DFT results

compound & system & functional & remark & transition-state energy (relative to the free gas and the empty glass) [eV] & activation barrier (from the molecule's lowest state beside the bond) [eV] \\
\hline
amorphous Si28B6P4O75 (BPSG, 3 B : 2 P : 14 Si) & reaction B-O + CH3OH → B-OCH3 + H-O of one molecule with one B-O bond, at one 1.38 Å bond picked for a low transition state, with the attacked B bonded to 3 O, and the leaving O to 1 B and 1 Si at an angle of 127° to the bond & r2SCAN+rVV10 & barely checked against measurements; the glass is a bond-switching model; probably about 0.2 eV too low, to judge by coupled cluster on molecules & 0.30 & 0.98 \\